Calculated properties

| Crystal | Symmetry | Functional | Calculated bandgap energy [eV] |
|---|---|---|---|
| MgScInGa | Pmmm | DFT-HSE06 | 0.00 |